Calculated properties

| Crystal | Space group | Case | Functional | Remark | Quadrupole interaction constant eQV_zz/h for zirconium-91 [MHz] | Quadrupolar asymmetry parameter η$_{Q}$ | net spin within the atom's Voronoi cell [electrons] | N$_{s}$↑ − N$_{s}$↓ in the atom's PAW sphere [electrons] | Spin-up minus spin-down p occupation in the atom's PAW sphere [electrons] | d-orbital spin population in the atom's PAW sphere [electrons] |
|---|---|---|---|---|---|---|---|---|---|---|
| monoclinic ZrO2 | P21/c | Al on Zr's site next to F on O's site, charge +1, spin 1/2, on the O site with 3 Zr at a mean 2.09 Å, about C1 symmetry, nucleus: Zr with 7 O at 2.03 to 2.32 Å, 2.13 Å from the atom with the most spin | HSE06 | a lower, rearranged state exists | -28.5 | 0.08 | -0.017 | -0.003 | -0.001 | -0.013 |